First-principles data

According to PBE, Cr2Tl3Cs3Se6 [P-62m, hexagonal] has a maximum on-site magnetic moment of 2.69 μ_B, a saturation magnetisation μ_0M_s of 0.00 T and an energy of the lowest non-ferromagnetic order relative to the ferromagnetic state of -80 meV per magnetic atom.

According to r2SCAN, CaFe2S4 [C2/c] has a maximum on-site magnetic moment of 3.35 μ_B, a saturation magnetisation μ_0M_s of 0.00 T and an energy of the lowest non-ferromagnetic order relative to the ferromagnetic state of -497.9 meV per magnetic atom.

According to r2SCAN, FeMgRbCsF6 [I-4m2, tetragonal] has a maximum on-site magnetic moment of 3.43 μ_B, a saturation magnetisation μ_0M_s of 0.00 T and an energy of the lowest non-ferromagnetic order relative to the ferromagnetic state of -1 meV per magnetic atom.

According to r2SCAN, U3Co3Sb4 [I-43d] has a maximum on-site magnetic moment of 2.01 μ_B, a saturation magnetisation μ_0M_s of 0.17 T and a Fermi-level spin polarization magnitude of 100 %.

According to r2SCAN, MnPtBe [Cmcm] has a maximum on-site magnetic moment of 3.73 μ_B, a saturation magnetisation μ_0M_s of 0.00 T, a Fermi-level spin polarization magnitude of 0.0 % and an energy of the lowest non-ferromagnetic order relative to the ferromagnetic state of -129 meV per magnetic atom.

At the r2SCAN level, Cu3YLa2O8 [P4/mmm, tetragonal] shows a maximum on-site magnetic moment of 0.70 μ_B, a saturation magnetisation μ_0M_s of 0.00 T and an energy of the lowest non-ferromagnetic order relative to the ferromagnetic state of -52 meV per magnetic atom.

According to PBE0, SrCrO2 [P4/mmm] has a maximum on-site magnetic moment of 2.85 μ_B, a saturation magnetisation μ_0M_s of 0.00 T and an energy of the lowest non-ferromagnetic order relative to the ferromagnetic state of -254 meV per magnetic atom.

At the r2SCAN+rVV10 level, MnRbTe2 [I-4m2, tetragonal] shows a maximum on-site magnetic moment of 4.13 μ_B, a saturation magnetisation μ_0M_s of 0.34 T, a Fermi-level spin polarization magnitude of 100 % and an energy of the lowest non-ferromagnetic order relative to the ferromagnetic state of 29 meV per magnetic atom.

At the r2SCAN level, RuCsBr6 [F-43m, cubic] shows a maximum on-site magnetic moment of 1.89 μ_B, a saturation magnetisation μ_0M_s of 0.00 T and an energy of the lowest non-ferromagnetic order relative to the ferromagnetic state of -11 meV per magnetic atom.

According to r2SCAN, Ba5Fe11O20(BO3) [R3] has a maximum on-site magnetic moment of 3.83 μ_B, a saturation magnetisation μ_0M_s of 0.10 T and an energy of the lowest non-ferromagnetic order relative to the ferromagnetic state of -434 meV per magnetic atom.

According to r2SCAN+rVV10, MnCs3Br5 [Cmcm, orthorhombic] has a maximum on-site magnetic moment of 4.39 μ_B, a saturation magnetisation μ_0M_s of 0.00 T and an energy of the lowest non-ferromagnetic order relative to the ferromagnetic state of -47 meV per magnetic atom.

According to r2SCAN, NbRbBr3 [P63/mmc, hexagonal] has a maximum on-site magnetic moment of 1.66 μ_B, a saturation magnetisation μ_0M_s of 0.00 T and an energy of the lowest non-ferromagnetic order relative to the ferromagnetic state of -192 meV per magnetic atom.